{"compound": "Al3AsP2", "space_group": "Imm2", "system": "uniaxial strain ε = +2% along [001]", "method": "revPBE", "calculated min. direct gap [eV]": 1.707}
{"compound": "Ag3Cu5O4", "space_group": "Cm", "system": "+3% biaxial strain in the (001) plane", "method": "vdW-DF-cx", "calculated min. direct gap [eV]": 0.250}
{"compound": "AsB6N5", "space_group": "P-62m", "method": "GFN1-xTB (tight binding)", "calculated min. direct gap [eV]": 0.670}
{"compound": "AlAs2Ga2Sb", "space_group": "Cm", "method": "HSE06@PBE", "calculated min. direct gap [eV]": 1.253}
{"compound": "As2Se3", "system": "sheet, on the lattice of Sb2Se3", "method": "HSE06@PBE", "calculated min. direct gap [eV]": 0.930}
{"compound": "Mg4Se3Te", "space_group": "Cm", "method": "HSE06@PBE", "calculated min. direct gap [eV]": 2.821}
{"compound": "HfTiZr2O8", "space_group": "I-42m", "system": "+1.5% biaxial strain in the (110) plane", "method": "GW (G₀W₀@PBE)", "calculated min. direct gap [eV]": 5.363}
{"compound": "AlB3N4", "space_group": "Imm2", "system": "under an applied pressure of 4 GPa", "method": "DFT-r2SCAN", "calculated min. direct gap [eV]": 3.164}
{"compound": "Ge3Si", "space_group": "P3m1", "method": "DFT-HSE06", "calculated min. direct gap [eV]": 0.527}
{"compound": "diamond-cubic Ge", "space_group": "Fd-3m", "method": "PBEsol0", "calculated min. direct gap [eV]": 1.389}
{"compound": "AsF6KRb2", "space_group": "Fm-3m", "system": "lattice fixed to that of Rb2KInF6", "method": "HSEsol", "calculated min. direct gap [eV]": 5.858}
{"compound": "Y2InGaO6", "space_group": "P-6m2", "method": "DFT-PBEsol", "calculated min. direct gap [eV]": 2.635}